Computed values

formula & symmetry & case & functional & remark & relaxation volume (charge -2, Fermi level at the valence band top) [Å³] & relaxation volume (charge -2, Fermi level at the conduction band bottom) [Å³] & slope of the formation energy with tensile biaxial strain in the (001) plane (charge -2, Fermi level at the valence band top) [meV/%] & slope of the formation energy with tensile strain under uniaxial stress along [100] (charge -2, Fermi level at the valence band top) [meV/%] \\
\hline
HfO2 & Pca21, orthorhombic & silicon dopant on a hafnium site complexed with a strontium dopant on a hafnium site, energetically preferred configuration in each charge state & r2SCAN & not checked against measurements & 10.8 & 7.2 & -196 & -26 \\